Fe2VGa (Fm-3m), (100) surface, ending in half a plane of Fe over VGa; DFT (r2SCAN); Δz of surface Fe (positive away from the slab center): 0.06 Å
Na2RuO3 (C2/c), (010)-oriented surface, terminated by a half layer of Na2Ru2, with 2 O beneath; DFT (r2SCAN); Δz of surface Ru (positive away from the slab center): -0.34 Å; Δz of surface Na (positive away from the slab center): 0.06 Å
antiperovskite Sr3SnO (Pm-3m), (100)-oriented surface, terminated by a half layer of Sr2O, with SrSn beneath; r2SCAN+rVV10; Δz of surface Sr (positive away from the slab center): -0.19 Å; Δz of surface O (positive away from the slab center): -0.20 Å
Hf5Si3 (P63/mcm), (10-11) surface, ending in half a plane of Hf over Si; DFT (r2SCAN); Δz of surface Hf (positive away from the slab center): -0.26 Å
KGdS2 (R-3m), (10-14)-oriented surface, S-terminated, with KGd beneath; r2SCAN+rVV10; Δz of surface S (positive away from the slab center): -0.01 Å
thallium nickelate (Pnma), (100)-oriented surface, terminated by 2 O, with TlO beneath; DFT (r2SCAN); Δz of surface O (positive away from the slab center): -0.19 Å
La2YSi2 (P4/mbm), (100)-oriented surface, La-terminated, with Si beneath; DFT (r2SCAN); Δz of surface La (positive away from the slab center): -0.03 Å
Ta2GaC MAX phase (P63/mmc), (10-10) surface, ending in half a plane of C over Ta2Ga; DFT (r2SCAN); Δz of surface C (positive away from the slab center): -0.13 Å
europium disilicide (I41/amd), (101)-oriented surface, Eu-terminated, with Si beneath; DFT (r2SCAN); Δz of surface Eu (positive away from the slab center): -0.18 Å
double perovskite strontium yttrium ruthenate, (010)-oriented surface, O-terminated, with O and Sr beneath; DFT (r2SCAN); Δz of surface O (positive away from the slab center): -0.35 Å
La3AgZn2 (P4/mmm), (001)-oriented surface, terminated by a half layer of Ag, with La beneath; DFT (r2SCAN); Δz of surface Ag (positive away from the slab center): -0.07 Å
RhPt4 (I4/m), (121)-oriented surface, RhPt4-terminated, with RhPt4 beneath; DFT (r2SCAN); Δz of surface Pt (positive away from the slab center): 0.00 Å; Δz of surface Rh (positive away from the slab center): -0.06 Å
ZrGa2-type TiAl2, (131)-oriented surface, TiAl2-terminated, with TiAl2 beneath; DFT (r2SCAN); Δz of surface Ti (positive away from the slab center): -0.12 Å; Δz of surface Al (positive away from the slab center): 0.13 Å
cadmium cyanamide (R-3m), (10-14)-oriented surface, N-terminated, with CdC beneath; DFT (r2SCAN); Δz of surface N (positive away from the slab center): -0.30 Å
RbEr2Cu3S5 (Cmcm), (001)-oriented surface, terminated by a half layer of RbCuS, with S beneath; DFT (r2SCAN); Δz of surface Rb (positive away from the slab center): -0.10 Å; Δz of surface Cu (positive away from the slab center): -0.33 Å; Δz of surface S (positive away from the slab center): 0.11 Å
La3Ga (Pm-3m), (110)-oriented surface, terminated by a half layer of La, with LaGa beneath; DFT (r2SCAN); Δz of surface La (positive away from the slab center): -0.34 Å